DFT results

## YLaCa2S4 (space group No. 10)
DFT-r2SCAN results
interband ε_2 at 0.5 eV: 1.9
interband ε_2 at 0.75 eV: 1.7
interband ε_2 at 1 eV: 7.1
interband ε_2 at 1.25 eV: 2.9
interband ε_2 at 1.5 eV: 1.4
interband ε_2 at 2 eV: 1.2

## Ta2NiSe5 (space group Cmcm)
r²SCAN+rVV10 results
interband ε_2 at 0.5 eV: 8.9
interband ε_2 at 0.75 eV: 8.1
interband ε_2 at 1 eV: 7.5
interband ε_2 at 1.25 eV: 6.6
interband ε_2 at 1.5 eV: 8.6
interband ε_2 at 2 eV: 13

## AuAgHf2 (space group No. 99)
DFT-r2SCAN results
interband ε_2 at 0.5 eV: 6.1
interband ε_2 at 0.75 eV: 5.4
interband ε_2 at 1 eV: 12
interband ε_2 at 1.25 eV: 23
interband ε_2 at 1.5 eV: 20
interband ε_2 at 2 eV: 20

## ZnAuPd6 (space group No. 12)
DFT-r2SCAN results
interband ε_2 at 0.5 eV: 85
interband ε_2 at 0.75 eV: 61
interband ε_2 at 1 eV: 43
interband ε_2 at 1.25 eV: 38
interband ε_2 at 1.5 eV: 30
interband ε_2 at 2 eV: 19

## La2SrSbN (space group No. 123)
r²SCAN+rVV10 results
interband ε_2 at 0.5 eV: 24
interband ε_2 at 0.75 eV: 22
interband ε_2 at 1 eV: 11
interband ε_2 at 1.25 eV: 8.1
interband ε_2 at 1.5 eV: 4.6
interband ε_2 at 2 eV: 2.5

## Cu10HfY (space group No. 47)
DFT-r2SCAN results
interband ε_2 at 0.5 eV: 95
interband ε_2 at 0.75 eV: 71
interband ε_2 at 1 eV: 37
interband ε_2 at 1.25 eV: 22
interband ε_2 at 1.5 eV: 16
interband ε_2 at 2 eV: 12

## AlPdCoSc (space group No. 216)
DFT-r2SCAN results
interband ε_2 at 0.5 eV: 15
interband ε_2 at 0.75 eV: 25
interband ε_2 at 1 eV: 35
interband ε_2 at 1.25 eV: 31
interband ε_2 at 1.5 eV: 23
interband ε_2 at 2 eV: 14

## Co2SeS3 (space group No. 164)
r²SCAN+rVV10 results
interband ε_2 at 3 eV: 13
interband ε_2 at 5 eV: 6.2